First-principles data

formula & space group & theory & energy of formation [eV per atom] \\
\hline
LaZr$_2$Ga$_2$ intermetallic & #139 & DFT-r2SCAN & -0.5 \\
MnUCl$_6$ (manganese uranium chloride) & #163 & r2SCAN+U+rVV10 & -1.9 \\
Sc$_2$TaRu$_5$B$_2$ (scandium tantalum ruthenium boride) & #127 & DFT-r2SCAN & -0.6 \\
MnPtTe$_4$ (manganese platinum telluride) & #12 & r2SCAN+rVV10 & -0.4 \\